Task: estimate the PBEsol result for Cu substituted for Si at the (211) twin boundary of C11b-type MoSi2 (areal solute density 1/0.85 nm⁻²) (remark: not checked against measurements).
Answer: segregation energy at the most stable site, relative to a substitutional site in bulk MoSi2 (negative = favorable segregation) -0.61 eV